a free-standing (011) film of 8 cation layers cut from polar orthorhombic (Pca21) HfO2, polar axis c, with 3 NH3 taken up on each face per 37 Å² cell by r²SCAN+rVV10 (remark: not checked against measurements; includes the effect of the field from its faces' net charge) -> slab energy in excess of the bulk crystal and free NH₃ at 0 K, divided by the total area of both surfaces 0.603 J/m2, energy above the monoclinic bulk (space group P21/c), with NH₃ referenced to the free molecule at 0 K 219.4 meV per cation
a free-standing (110) film of 4 cation layers cut from tetragonal (P42/nmc) ZrO2, indexed on a 3.6 × 3.6 × 5.2 Å cell, with 2 × (O replaced by 2 F) on each face per 26 Å² cell by one-shot HSE06 on r²SCAN+rVV10 orbitals and geometries (remark: not checked against measurements; the film left that phase as it relaxed, and what it became depends on the search) -> excess energy normalised to surface area, averaged over both sides, taking the crystal and free HF and H₂O at 0 K as zero -1.552 J/m2, E_form referenced to monoclinic P21/c bulk and free molecular HF and H₂O at 0 K -544.2 meV per cation
unsupported (001) nanosheet comprising 6 cationic layers of t-Hf₀.₅Zr₀.₅O₂ (P42/nmc), Miller indices referred to a 3.6 × 3.6 × 5.2 Å cell, alternating Hf and Zr planes, 4 H₂O adsorbed per 26 Å² cell on each surface by HSE06 on r²SCAN+rVV10 geometries (remark: not checked against measurements; the film left that phase as it relaxed, and what it became depends on the search) -> slab energy in excess of the bulk crystal and free H₂O at 0 K, divided by the total area of both surfaces -0.864 J/m2, energy above the monoclinic bulk (space group P21/c), with H₂O referenced to the free molecule at 0 K -106.0 meV per cation